Calculated properties

Within PBEsol ΔSCF on HSE06 geometries, an O atom (bonded to 2 Si at 1.61 to 1.62 Å with an angle of 131°; 3.4 Å from the defect's centre; 1.4 Å into the amorphous SiO2 from the interface) at a Si dangling bond (backed by three Si, a model of the Pb1 centre) (charge 0; spin moment 1 μB; 0.7 Å into the Si from the interface) in a stack of SiO2/Si(001) interface (remark: atoms' shifts narrowly missed their lab check; one small model of the interface; the mean of any spin-split line) is found to have an O 1s binding energy shift with respect to the same atom without the defect of -0.04 eV.

Within r2SCAN+rVV10, the reaction butanal → butanal* (bound by its C and its O) on non-crystalline Al2O3 with 7.2 surface OH groups per square nanometer (1.11 nm² cell) (remark: this method missed its lab check on barriers; includes a surface proton's move; one patch of a glass that a learned potential made; the slab has a lower form) is found to have an activation barrier from the adsorbed state of 0.56 eV.

dissociation of adsorbed AlClI into adsorbed AlI and an adsorbed Cl atom on Al-terminated γ-TiAl(110) was studied in harmonic transition-state theory on rev-vdW-DF2 (remark: this method missed its lab check on barriers), where its log10(kf/s⁻¹) at 200 °C equals 8.9, its log10(kf/s⁻¹) at 300 °C equals 9.6, its log10(kf/s⁻¹) at 400 °C equals 10.0 and its 300 °C reverse rate constant per site at unit coverages, log10(k/s⁻¹) equals 11.7.

Within r2SCAN-D4/SMD//B3LYP-D4, Si-C bond breaking by acid hydrolysis (H3O⁺, aqueous) in the Si(CH3)2(OH)-CH3 cluster model of a low-dielectric-constant organosilicate (3 further explicit waters, etchant at 1 mol/L, dissociative path) (remark: this method missed its lab check; the change with temperature is unreliable; probably too high, as the hydronium must stay beside the bond) is found to have a log10 of the Eyring rate constant per bond (s⁻¹) at 80 °C and 1 M etchant of -10.1 and a log10 of the Eyring rate constant per bond (s⁻¹) at 160 °C and 1 M etchant of -7.6.

rock-salt LuS (Fm-3m) (r2SCAN structure) was studied in LAK, where its Fermi velocity averaged over the Fermi surface equals 10.5 ×10⁵ m/s.

Within DFT-r2SCAN, Zn at the Σ11 [1-10] symmetric tilt grain boundary with (113) boundary plane in fcc Cu (substituting for Cu, 3.14 solute atoms per nm²) is found to have a minimum Zn-Cu internuclear distance of 2.54 Å, a Bader partial charge on the Zn solute of 0.25 e and a change in grain boundary normal expansion with respect to the clean boundary of 0.05 Å.

Within scalar-relativistic PBE0, the Ga–Xe pair (neutral atoms, isolated) (lowest electronic state found, relative to the separate atoms) (remark: not checked against measurements) is found to have a V(r = 2.2 Å) of 2.638 eV, a V(r = 2.4 Å) of 1.328 eV, a V(r = 2.6 Å) of 0.640 eV, a V(r = 2.8 Å) of 0.282 eV, a V(r = 3 Å) of 0.103 eV and a V(r = 3.25 Å) of 0.005 eV.

gaseous Si(SiMe3)Cl2 (name: dichloro(trimethylsilyl)silicon) was studied in ωB97M-V//ωB97X-D3(BJ), where its energy of the relaxed cation relative to the cation at the neutral geometry equals -0.93 eV and its anion energy change on optimisation from the neutral molecule's geometry equals -0.79 eV.

Within LAK on r2SCAN geometries, an In atom (bonded to 4 O; to 5 O without the defect; 2.31 Å from the defect) at an O vacancy holding one H (charge +1; as H on metal; the missing O was bonded to 3 In; nearest metals In at 1.8 Å, In at 2.2 Å, In at 2.3 Å, In at 3.2 Å and In at 3.6 Å) in amorphous In-Ga-Zn-O (In:Ga:Zn = 10:1:1) (remark: such values missed their lab check, which had only other elements; a learned potential made the glass) is found to have a quadrupole coupling constant C_Q of ¹¹⁵In of -289 MHz.

Hf–O bond scission in Hf(OH)3-OHf(OH)3, a molecular model of HfO2, via acidic hydrolysis with H3O⁺ in water (1 further explicit water, etchant at 1 mol/L, hydrolysis) was studied in PBE0-D3(BJ)/SMD//B3LYP-D4 (remark: this method missed its lab check; the change with temperature is unreliable; the metal has fewer neighbors than in many solids, so may react far more easily than its film; the metal may hold too few waters; with so few waters the separated reactants lie too high, so the etchant seems too reactive; ωB97M-V's barriers on metals are below measured ones; forms with a further bridge, which can be much lower, were left out), where its log10 of the Eyring rate constant per bond (s⁻¹) at 80 °C and 1 M etchant equals 4.7 and its log10 of the Eyring rate constant per bond (s⁻¹) at 160 °C and 1 M etchant equals 6.1.

A Rh_Ga center in monoclinic InGaZnO4 (IGZO) (P2/m, #10) (with its cations ordered, net spin 1 μB at charge +1 and 2 μB at charge 0) was studied in HISS (remark: such values missed their lab check), where its vertical optical emission energy, conduction band to defect, charge +1 before capture equals 0.92 eV, its vertical absorption energy for exciting an electron from the defect at charge 0 to the conduction band equals 3.57 eV, its vertical emission energy for radiative capture of a hole by the defect in charge state 0 equals 0.47 eV and its vertical absorption energy for exciting a valence band electron to the defect at charge +1 equals 3.12 eV.

The reaction HfCl4 → HfCl3* + Cl* at a full inhibitor layer of pentanenitrile (bound by BuCN → C5H8N* + ½ H2; 2.5 per nm²), less one molecule per cell, on bare Ru(0001) (1.57 nm² cell, gas at 10 Pa) was studied in transition-state theory on r2SCAN+rVV10 (remark: not checked against measurements; other bonds change too; with estimated vibrations), where its Ea(from adsorbed state, 250 °C) in the Arrhenius rate law equals 0.20 eV, its log10 of the prefactor of the reaction from the adsorbed state in s⁻¹ at 250 °C equals 13.1, its log10[k(250 °C)/s⁻¹] for the adsorbed precursor state reacting equals 11.2, its log10 of the reverse rate constant in s⁻¹ at 250 °C equals 12.1 and its log10 of the forward rate per site in s⁻¹ at 250 °C, ignoring the reverse reaction equals 4.1.

Within PBEsol on rescaled r2SCAN geometries, a freestanding 0.78-nm-thick (111)-oriented thin film of cubic RuAl (ruthenium aluminide) (Pm-3m, #221) (9 atomic layers, both faces Al-terminated, 300 K, current along [10-1]) (remark: not checked against measurements) is found to have a ballistic electrical conductance per unit transverse length of 5.19 G₀/nm, a ballistic Landauer conductance per cross-sectional area G/A of 0.520 ×10¹⁵ S/m², a ratio of ballistic conductance per cross-sectional area to that of the bulk of 0.379 and a relative conductivity σ/σ_bulk (constant-τ approximation, same τ for both) of 0.194.

substitutional Mg on the Ta site in amorphous Cu50Ta50 (mean over sites) was studied in DFT-r2SCAN (remark: not checked against measurements; a learned potential made the glass; only 1 site gave a value; sites were chosen for an easy hop of the host's atom), where its binding energy of the solute–V_Ta pair at neighbouring sites (positive = bound) equals 0.73 eV and its vacancy-mediated migration barrier into an adjacent Ta vacancy equals 0.14 eV.

Within transition-state theory on r2SCAN+rVV10, the reaction [C4H10O3P]* + Ru(PhEt)(Et-chd) → [C4H10O3P]Ru(PhEt)* + Et-chd (Ru(PhEt)(Et-chd) = (1-ethyl-1,4-cyclohexadiene)(ethylbenzene)ruthenium) at a full inhibitor layer of butylphosphonic acid (bound by BuPO3H2 → PC4H10O3* + ½ H2; 5.6 per nm²) on clean TiN(100) (1.78 nm² cell, gas at 10 Pa) (remark: not checked against measurements; from a constrained structure, not a true saddle; with estimated vibrations) is found to have a log10 of the reaction probability per surface collision at 250 °C of -86.9.

structurally rearranged NH2- and NH-functionalized amorphous Si3N4 with fluorine in place of 3.4 NH2 groups per square nanometer (1.16 nm² cell) was studied in r2SCAN+rVV10 (remark: one patch of a glass that a learned potential made), where its Q_Bader (mean) of added F bound to 1 Si equals -0.87 e and its ⟨d(F–Si)⟩ for added F bonded to 1 Si equals 1.588 Å.

Within RPBE//rev-vdW-DF2, the reaction Ti(CH3)2Cp2(g) + 3 Al(CH3)3(g) + 13/2 H2(g) → Al3Ti(s) + 2 CpH(g) + 11 CH4(g) (remark: this method missed its lab check, putting depositions too far uphill) is found to have a reaction energy (electronic) of -8.20 eV, a reaction free energy ΔG(T = 200 °C, pi = 1 bar for each gas) of -8.06 eV, a reaction free energy ΔG(T = 300 °C, pi = 1 bar for each gas) of -8.24 eV and a reaction free energy ΔG(T = 400 °C, pi = 1 bar for each gas) of -8.36 eV.

An H atom (neighbours Ga at 1.70 Å (which has 3 O), Ga at 1.73 Å (3 O); nearest O at 2.65 and 2.68 Å) at an O vacancy holding one H (charge 0; as H on metal; the missing O was bonded to 2 Ga and 1 Zn; nearest metals Ga at 1.9 Å, Ga at 2.0 Å, Ga at 2.5 Å, Zn at 2.5 Å and Zn at 3.1 Å) in amorphous Ga-Zn oxide (Ga:Zn = 1:5) was studied in LAK on r2SCAN geometries (remark: a learned potential made the glass; this form is never the stable one in HSE06), where its atomic s spin population ρs in the PAW sphere equals 0.006 electrons.

Within ωB97X-D3(BJ), gaseous ZrClBr (name: bromochlorozirconium) is found to have a distance between Zr and Cl of 2.351 Å, a distance between Zr and Br of 2.499 Å and a θ(Br–Zr–Cl) of 148 deg.

Within LAK, Nb3Be2 (P4/mbm) (remark: not checked against measurements) is found to have a product of bulk resistivity and electron mean free path for current along a, with constant mean free path of 10.8 ×10⁻¹⁶ Ω m², a c-axis ρ₀λ figure of merit in the constant-mean-free-path approximation of 7.52 ×10⁻¹⁶ Ω m² and a (ρ₀λ)_avg, average over transport directions, constant mean free path of 9.43 ×10⁻¹⁶ Ω m².

Within PBE0-D3(BJ)//ωB97X-D3(BJ), the gas-phase reaction WF6 + C6H5OH → W(OC6H5)F5 + HF (second reactant: a molecular model of a phenolic hydroxyl; surface modeled: an oxidised carbon mask, or a resist) (remark: not checked against measurements) is found to have a H(products) − H(reactants) at 298 K of -10.4 kJ mol⁻¹.

Within HSE06 on r2SCAN geometries, an In atom (bonded to 5 O at 2.08 to 2.31 Å) in amorphous In-Ga-Zn-O (In:Ga:Zn = 1:1:2) (defect-free, quenched sample 4) (remark: such values missed their lab check, which had only other elements; a learned potential made the glass) is found to have a quadrupole coupling constant C_Q of ¹¹⁵In of 188 MHz.

the gas-phase reaction of CuI with SiH3 to give atomic copper and SiH3I was studied in PW6B95-D3(BJ)//ωB97X-D3(BJ) (remark: the same calculation in ωB97M-V missed its lab check on activation energies; the saddle lies below the separated products), where its activation enthalpy ΔH‡ at 298 K for the doublet pathway from isolated reactants equals -56.7 kJ mol⁻¹.

Within rev-vdW-DF2, the band of the Si-O stretch of OH bonded to Si (mixed with the motion of the slab's own bonds; 3 modes per cell) at the reacting site before the step O-H* + SiH3(NiPr2) → O-SiH3* + HNiPr2 on amorphous SiO2 surface carrying 4.1 × 10¹⁴ OH/cm² (1.5 nm² cell) (remark: one small patch, and a learned potential made the glass) is found to have an avg. bond length (stretching bonds) of 1.632 Å.